DFT results

At the r²SCAN+rVV10 level, SnRb3Cs2P3 (space group #14) shows a total magnetic moment per atom of 0.00 Bohr magnetons per atom.

According to HSE06 hybrid DFT, HfRbNOF6 (space group #156) has a calculated Eg^dir of 5.23 eV.

At the HSE06 hybrid DFT level, W2In3Se7 (space group #174) shows a calculated Eg^dir of 1.77 eV.

According to HSE06 hybrid DFT, AuBSe2 (space group #122) has a calculated Eg^dir of 1.63 eV and a calculated Eg^SOC of 1.57 eV.

According to r2SCAN meta-GGA, Cr3VB8 (space group #8) has an atomic volume of 7.9 Å^3/atom.

At the r²SCAN+rVV10 level, Sc2Zr3Te6 (space group P-31m) shows an atomic volume of 26.7 Å^3/atom.

At the HSE06 hybrid DFT level, CsSbAs (space group #69) shows a calculated Eg^dir of 1.73 eV and a calculated Eg^SOC of 1.40 eV.

According to HSE06 hybrid DFT, Ag3PTe4 (space group #31) has a calculated Eg^dir of 0.64 eV and a calculated Eg^SOC of 0.49 eV.